Simulation summary

gaseous HfCpMe3⁺ (doublet, cation of: (cyclopentadienyl)trimethylhafnium) was studied in ωB97X-D3(BJ), where its lowest spin population on any one methyl ligand from Hirshfeld analysis equals 0.01 and its maximum Hirshfeld spin population on a single CH3 ligand equals 0.81. Within r2SCAN+rVV10, an N atom (in C12H29N3Ta; bonded to 2 C and Ta) of reacted Ta(NtBu)(NEt2)3 (split into C12H29N3Ta (on Si and Ti) and C4H10N (on Si and Ti)) on bare C54-phase TiSi2(001) (coverage 0.64 per nm²) (remark: the thin slab distorts; the surface is metastable, as it has a lower form; other products may be lower) is found to have a d(N–C) of 1.47 Å, a d(N–Ta) of 2.03 Å and a height above the topmost non-hydrogen atom of the adsorbate-free surface of 3.6 Å.